Crystal; Symmetry; System; Theory; Remark; Result
rutile germanium dioxide; -; (As_Ge + H_i) complex, charge +1, spin 1/2, about C1 symmetry, nucleus: O with 2 Ge at 1.87 to 1.92 Å and 1 As at 1.95 Å, 1.95 Å from the atom with the most spin; HSE06; this charge is never the stable one; "isotropic ¹⁷O hyperfine coupling a -113 MHz; axial ¹⁷O hyperfine coupling b (A∥ = a + 2b) -20.2 MHz; quadrupole coupling eQVzz/h of ¹⁷O 8.68 MHz; field-gradient asymmetry η 0.09; net spin on the atom (in its Voronoi cell) 0.122 electrons; net s spin on the atom (in its PAW sphere) 0.013 electrons"
titanium disilicide; Fddd, no. 70; argon trapped by the titanium vacancy, Ar with 4 Ti and 10 Si neighbors, one Si leaving its site to form the antisite Si_Ti; RPBE on rescaled r²SCAN geometries; "not checked against measurements; the small cell strains the interstitial, raising its energy"; "binding energy of interstitial Ar to the vacancy (positive if they attract, without zero-point energy) 2.95 eV; binding energy of interstitial Ar to the vacancy (positive if they attract, with zero-point energy from r2SCAN) 2.95 eV"
[Au(C5H7O2)(H2O)3]2+ = [Au(C5H7O2)(OH)(H2O)2]+ + H+ (aqueous); -; ligand, in any protonation state: acetylacetonate; PBE0-D3(BJ)/SMD//B3LYP-D4 with 12 explicit outer waters; "the same calculation in ωB97M-V/SMD missed its lab check; the method's mean absolute error on like measurements is 2.2 log units"; pKa at 25 °C -0.3
Ge–Ge bond cleavage in Ge(OH)3-GeH3 (Ge cluster model) by H2O, assisted by H3PO4, in aqueous solution; -; associative pathway, 3 additional explicit waters, etchant concentration 1 mol/L; PBE0-D3(BJ)/SMD//B3LYP-D4; "this method missed its lab check; in ωB97M-V/SMD it lies below a neighboring minimum, so is no barrier from that side"; "Gibbs energy of the first transition state relative to the separated reactants (Ge-O forms and H transfer, 25 °C) 38.1 kJ/mol; Gibbs energy of the fourth transition state relative to the separated reactants (Ge-Ge breaks and H transfer, 25 °C) 153.9 kJ/mol; Gibbs energy of the fifth transition state relative to the separated reactants (2 H transfers, 25 °C) 143.1 kJ/mol"
a-In–Ga–Zn–O with cation ratio In:Ga:Zn = 1:4:1; -; "O atom (bonded to 1 In and 2 Ga; 3.99 Å from the defect) at interstitial H (charge +1; as a hydroxyl; nearest metals Ga at 2.3 Å, Zn at 2.4 Å, Zn at 2.4 Å, Ga at 2.7 Å and Ga at 3.0 Å)"; HSE06 on r²SCAN geometries; "such values missed their lab check; a learned potential made the glass"; quadrupole coupling C_Q of ¹⁷O 5.76 MHz
β-silicon nitride; P63/m, no. 176; (C_N + V_N) complex, on N bonded to 3 Si at 1.73 Å on average and N bonded to 3 Si at 1.74 Å on average, magnetization 1 μB per cell at charge -1 and 0 μB per cell at charge -2, not the lowest-energy form at charge -2; DD-r²SCAN; "the pair isn't bound at some charges; such values missed their lab check"; "relaxation energy (charge -1, from the geometry of charge -2) 1.20 eV; Huang Rhys factor (charge -1, from the geometry of charge -2) 29; effective phonon energy (charge -1, along the -1/-2 configuration coordinate) 37 meV; relaxation energy (charge -2, from the geometry of charge -1) 1.17 eV; Huang Rhys factor (charge -2, from the geometry of charge -1) 25; effective phonon energy (charge -2, along the -1/-2 configuration coordinate) 41 meV"
aluminum; Fm-3m, no. 225; silver impurity atom on the (111) facet, surface: vicinal (332) (unreconstructed), step: B (close-packed, triangular microfacet), terrace width: 13.1 Å, coverage: 1 Ag/8.5 Å of step, configuration: step-attached adatom; PBEsol; -; "height above the unrelaxed step edge -0.26 Å; offset from the unrelaxed step edge towards the lower terrace 2.11 Å; shortest Ag-Al distance 2.57 Å"
SiCl2F2* dissociation to SiCl2F* + F* on the Ti5Si3(0001) surface exposing both Si and Ti; -; -; RPBE//rev-vdW-DF2; "the program warned about an electronic state; the barrier may be too low, as DFT didn't follow the whole path; it probably has a faster way to split"; "activation barrier from the adsorbed reactant 0.14 eV; energy of the transition state relative to the gas-phase reactant -0.83 eV"
amorphous indium-zinc oxide (1:5 In:Zn); -; "Zn atom (bonded to 4 O; 2.76 Å from the defect) at an O vacancy with one H 3.5 Å away (charge -1; as H on metal; the missing O was bonded to 1 In and 3 Zn; the metals nearest to the vacant site are In at 1.6 Å, Zn at 1.9 Å, Zn at 2.6 Å, Zn at 2.6 Å and Zn at 3.0 Å)"; LAK on r²SCAN geometries; "such values missed their lab check; a learned potential made the glass; metals trap two of the electrons, and in HSE06 such forms are almost never as stable as charge +1; includes a lasting rearrangement of the glass"; quadrupole coupling C_Q of ⁶⁷Zn 33.7 MHz
β-gallium oxide; C2/m, no. 12; vanadium incorporated on the Ga sublattice, charge 0, spin 1, on the Ga site with 6 O at a mean 2.00 Å, about Cs symmetry, nucleus: O with 2 Ga at 1.83 to 1.94 Å and 1 V at 1.98 Å, 1.98 Å from the atom with the most spin, mean of 2 alike; r²SCAN on HSE06 geometries; in a test radical the isotropic part was over 25% off the all-electron value; "isotropic ¹⁷O hyperfine coupling a -0.14 MHz; axial ¹⁷O hyperfine coupling b (A∥ = a + 2b) 0.85 MHz"
hydroxylated α-Al2O3(0001) slab bearing 15.3 bridging OH per square nanometer of surface; -; "band of the bend of OH bonded to two Al (mixed with the Mo-O stretch of O bonded to Al and Mo; the 2nd highest in wavenumber of 4 such; one mode per cell) at the reacting site after the step O-H* + MoCl5 → O-MoCl4* + HCl, cell area 1.4 nm²"; rev-vdW-DF2; "not checked against measurements; the product may have lower forms"; infrared intensity (per cell, field normal to the surface) 30 km/mol
stibnite antimony trisulfide; -; P_Sb, 4c Wyckoff site, 6 S neighbors at an average of 2.84 Å, chemical potentials referenced to the elemental phases (Δμi = 0); r²SCAN+rVV10 with HSE06 band edges; "a lower state may be missing; not checked against measurements"; "formation energy with Fermi level in mid gap 0.65 eV; most stable charge with Fermi level in mid gap 0.00 e"
bixbyite In2O3; Ia-3; N on O's site next to interstitial H, net spin 0 μB at charge +2 and 1 μB at charge +1, in a metastable form at charge +2; DD-r²SCAN; one charge is never the lowest (negative U); "mass-weighted displacement ΔQ between the charge states (+2/+1) 5.63 amu^½ Å; largest displacement of an atom between the charge states (+2/+1) 0.86 Å"
AlTi2N; P63/mmc, no. 194; diffusion of interstitial Sb; r2SCAN; not checked against measurements; "migration barrier (within the (001) plane) 1.37 eV; upper bound on the migration barrier (in all three dimensions) 9.60 eV; solution energy at the highest saddle (against bulk Sb) 3.58 eV; energy of the true interstitial above the lowest form, where it takes a host atom's site 1.32 eV; migration barrier as a true interstitial, never resting on a host atom's site 11.53 eV"
fluorinated monoclinic ZrO2(-111) surface with 18.0 F atoms per nm²; -; recoil ejection of O from the surface, 50° off-normal (outward) kick at a random open azimuth on the O atom 1.89 Å under the highest atom, 3-fold O-Zr bonded to the surface, 1.33 nm² surface cell at 0 K; r2SCAN; -; "mean length of its O-Zr bonds to the surface (before the kick) 2.06 Å; Bader charge of the kicked O (before the kick) -1.26 e; mean Bader charge of the Zr bonded to it (before the kick) 2.75 e"
gas-phase protolysis SiH3N(CH3)2 + CH3CH(CH3)OH → SiH2(N(CH3)2)(OCH(CH3)2) + H2; -; -; ωB97X-D3(BJ); -; "reaction entropy at 298 K and 1 bar -65.4 J/(mol K); zero-point contribution to the reaction enthalpy -15.6 kJ/mol"